According to rev-vdW-DF2, tetragonal CHN (at 1 GPa) (remark: doubtful) has an electron effective mass of 1.68 m_e.
According to TM, Ga2In4P5As (P3m1, trigonal) has an electron effective mass of 0.06 m_e.
At the rev-vdW-DF2 level, P4SeO7 (P-1) shows an electron effective mass of 1.17 m_e.
According to TASK, CuCN (R3m, rhombohedral) has an electron effective mass of 0.53 m_e.
According to DFT-HSE06, B5AlN4P2 (R3, rhombohedral) (-0.5% isotropic strain within the (0001) plane) has an electron effective mass of 0.66 m_e.
At the MS2 level, CdSrCs2Sb2 (P-4m2, tetragonal) shows an electron effective mass of 0.15 m_e.
According to DFT-PBEsol, CrO (P4_2/mmc, tetragonal) (-0.8% isotropic strain within the (001) plane) has an electron effective mass of 0.57 m_e.
At the DFT-r2SCAN level, GaMn2AgSe4 (I-42m, tetragonal) (remark: not the ground state) shows an electron effective mass of 0.10 m_e.